Computed values

Q: What does WC give for PtPdNi2 [No. 166]?
A: The theoretical E_g is 0.00 eV.

Task: estimate the PBEsol result for a (100)-oriented surface of Ca2Ag [No. 139] (t_film = 7.3 Å).
Answer: theoretical E_g 0.00 eV

Q: What does PBEsol give for Sc2TaB2 [C2/c]?
A: The E_f is -0.20 eV atom⁻¹.

Q: What does PBEsol give for Al at the In position in SrNi4In2 [No. 140] (1 out of 8)?
A: The mean density of states in a window of roughly ±0.4 eV centred on E_F is 0.816 states/eV per atom.